According to PBEsol, Na3AuH4O4 (Cm) has a ⟨d⟩ from the Au site to its 8 NNs of 2.456 Å.